| Compound | Case | Method | Remark | Result |
|---|---|---|---|---|
| a-InGaZnO4 cooled at a rate of 270 × 10¹² K/s | Zn atom (bonded to 5 O; 2.73 Å from the defect) at interstitial H (charge +1; as a hydroxyl; nearest metals Ga at 2.3 Å, Ga at 2.7 Å, Zn at 2.7 Å, In at 2.8 Å and Zn at 3.0 Å) | LAK on r2SCAN geometries | such values missed their lab check; a learned potential made the glass | quadrupole coupling C_Q of ⁶⁷Zn 18.0 MHz |
| amorphous SiO2 surface bearing 4.1 OH groups per nm² | reaction [C5H15N2Si]* + Ru(tmm)(CO)3 → [C5H15N2Si]Ru(tmm)(CO)2* + CO (Ru(tmm)(CO)3 = tricarbonyl(trimethylenemethane)ruthenium) at a full inhibitor layer of tris(dimethylamino)(methyl)silane (bound by SiMe(NMe2)3 + H* → SiC5H15N2* + C2H7N; 1.4 per nm²), less one molecule per cell,, 1.45 nm² cell, gas at 10 Pa | transition-state theory on rev-vdW-DF2//r2SCAN+rVV10 | not checked against measurements; an unconfirmed saddle; one patch of a glass that a learned potential made; the slab has a lower form; with estimated vibrations | log10 of the net rate per site in s⁻¹, ignoring competing reactions (150 °C) -23.9; log10 of the net rate per site in s⁻¹, ignoring competing reactions (250 °C) -19.6; log10 of the net rate per site in s⁻¹, ignoring competing reactions (350 °C) -16.6 |
| amorphous HfO2 surface bearing 6.7 OH groups per nm² | 2,2,6,6-tetramethyl-3,5-heptanedione (enol) adsorbed, 2.39 nm² cell | r2SCAN+rVV10 | one patch of a glass that a learned potential made | shortest distance from the molecule's O to the surface's Hf 2.22 Å; shortest distance from the molecule's H to the surface's O 1.38 Å; elongation of the molecule's most stretched O-H bond on adsorption 5 %; net Bader charge of the adsorbed molecule -0.03 e |